DFT results

Calculations on intermetallic AuPd₂Sn (P4/mmm) with DFT-PBEsol yield an elastic Debye temperature of 221.9 K.
Calculations on intermetallic TiRhCu (C2/c) with DFT-PBEsol yield an elastic Debye temperature of 323.9 K.
Calculations on stannite-type Cu₂ZnSiS₄ with DFT-PBEsol yield an elastic Debye temperature of 386.7 K.
With MACE-MPA-0 (machine-learned potential), we obtain for ordered Mg₀.₂Cd₀.₄Hg₀.₄O (P1) an elastic Debye temperature of 212.0 K.
Calculations on intermetallic CsLi₂Bi (Pmmn) with DFT-PBEsol yield an elastic Debye temperature of 148.7 K.
Calculations on lithium yttrium telluride (LiYTe₂) (I4₁/amd) with DFT-PBEsol yield an elastic Debye temperature of 238.8 K.
With PET-OMat-S (machine-learned potential), we obtain for ordered AlP₀.₂As₀.₄Sb₀.₄ (Imm2) an elastic Debye temperature of 344.4 K.
Calculations on lanthanum indium selenide (LaInSe₂) (P2₁) with DFT-PBEsol (remark: doubtful: it relaxed to a cell whose proportions differ from the given one's by over 8%) yield an elastic Debye temperature of 255.6 K.